{"compound": "Cs2PdC2", "space_group": "P-3m1", "method": "HSE06", "calculated smallest direct band-gap energy Eg,dir [eV]": 2.61, "calculated band-gap energy (incl. SOC) [eV]": 2.49}
{"compound": "orthorhombic lutetium molybdate", "system": "neutral Mo vacancy, molybdenum chemical potential at its upper limit", "method": "r2SCAN", "ΔEf [eV]": 12.26}
{"compound": "NaIrO2", "space_group": "R-3m", "system": "neutral O vacancy, oxygen chemical potential at its upper limit", "method": "r2SCAN", "ΔEf [eV]": 3.18}
{"compound": "perovskite lanthanum yttrium oxide", "system": "Zn interstitial", "method": "r²SCAN, against HSE06's band edges", "depth of the donor charge transition level from the CBM [eV]": 2.12, "defect acceptor level above the valence band edge [eV]": 4.67, "depth of the defect's deepest level from the nearer band edge [eV]": 2.12}
{"compound": "orthorhombic InS", "space_group": "Pnnm", "method": "r²SCAN+rVV10", "modulus of rigidity [GPa]": 22, "elastic modulus [GPa]": 54}
{"compound": "CaLa2Sb2 (001) surface", "space_group": "I4/mmm", "method": "r2SCAN", "r2SCAN E_ads(H2O, molecular) [eV]": -0.71}
{"compound": "Ga8BiAs7", "space_group": "F-43m", "system": "Ge at the Ga position", "method": "a hydrogen-like model (on r²SCAN's band mass)", "remark": "a hydrogen-like estimate", "HSE06 donor charge transition level below the conduction band minimum [eV]": 0.00, "HSE06 trap depth of the deepest defect level, relative to the nearest band edge [eV]": 0.00}
{"compound": "Mg6AuIn3 (105) surface", "space_group": "P4/mmm", "method": "r2SCAN", "workfunction [eV]": 3.83}
{"compound": "orthorhombic zinc silicon nitride", "space_group": "Pna21", "method": "r2SCAN", "ρ_calc [g/cm³]": 4.91, "signed distance to the hull of all other phases (positive above) [meV/atom]": -207, "atomization energy per atom [eV/atom]": 4.88}
{"compound": "AgHgBr3 (101) surface", "space_group": "P21/m", "method": "r²SCAN+D4", "remark": "perhaps lowered by a distortion", "E_surf [J/m²]": 0.25}
{"compound": "ordered Mg0.2Zn0.8Se (11-21) surface", "space_group": "P3m1", "method": "r2SCAN", "E_surf [J/m²]": 0.46}
{"compound": "Ni5Al3", "space_group": "Cmmm", "system": "(221) surface", "method": "RPA, on RPBE's structures", "RPA adsorption energy of H [eV]": -0.81, "CO adsorption energy (RPA) [eV]": -1.40, "RPA adsorption energy of H relative to that of CO [eV]": 0.59}
{"compound": "CeNiC2", "space_group": "Amm2", "system": "(102) surface", "method": "r2SCAN", "E_surf [J/m²]": 1.38}
{"compound": "CsNbN2", "space_group": "Fd-3m", "method": "r2SCAN", "calculated energy band gap [eV]": 1.99}
{"compound": "MgNbFe4", "space_group": "F-43m", "method": "r2SCAN", "modulus of rigidity [GPa]": 88, "elastic modulus [GPa]": 219}
{"compound": "La2MgCo2", "space_group": "Cmmm", "method": "r2SCAN", "mean atomic volume [A^3/atom]": 24.7}
{"compound": "BaCoO2", "space_group": "P3121", "method": "HSE06", "calculated smallest direct band-gap energy Eg,dir [eV]": 2.57}
{"compound": "CdHf4N3", "space_group": "P63/mmc", "method": "r2SCAN", "ρ_calc [g/cm³]": 12.76, "signed distance to the hull of all other phases (positive above) [meV/atom]": 35, "atomization energy per atom [eV/atom]": 6.56, "density of states at the Fermi energy [per eV per atom]": 0.39}
{"compound": "Ni6GeSi", "space_group": "P4/mmm", "system": "(112) surface", "method": "RPBE", "DFT-RPBE adsorption energy E_ads of H [eV]": -0.76, "OH adsorption energy using the revised PBE functional of Hammer, Hansen and Nørskov [eV]": 0.05, "ΔE_H* − ΔE_OH* from RPBE [eV]": -0.81}
{"compound": "FeSn3Ge8Te12", "space_group": "P1", "method": "r²SCAN+rVV10", "modulus of rigidity [GPa]": 21, "elastic modulus [GPa]": 51}
{"compound": "LiAgInF5", "space_group": "C2/c", "method": "r²SCAN+rVV10", "mean atomic volume [A^3/atom]": 13.8}
{"compound": "MgGeI2Br2 (0001) surface", "space_group": "R-3m", "method": "r²SCAN+rVV10", "EA (semi-local DFT) [eV]": 4.20, "semilocal IP [eV]": 6.54}
{"compound": "TlIn3S5", "space_group": "C2/m", "method": "r2SCAN", "ρ_calc [g/cm³]": 5.38, "signed distance to the hull of all other phases (positive above) [meV/atom]": -7, "atomization energy per atom [eV/atom]": 3.42}
{"compound": "Sr2NiO3F", "space_group": "I4mm", "method": "r2SCAN", "K0 [GPa]": 115}